Task: estimate the r2SCAN+rVV10 result for the reaction SiH3(NSi2H6) → SiH2(NSi2H6)* + H* at a full inhibitor layer of butanethiol (bound by BuSH → C4H9S* + ½ H2; 5.6 per nm²), less one molecule per cell, on clean TiN (100) facet (cell footprint 1.78 nm²) (remark: the reference layer relaxed to a lower form).
Answer: reacting Si-H distance at the transition state 2.39 Å, reacting Si-N distance at the transition state 2.83 Å and reacting H-Ti distance at the transition state 1.91 Å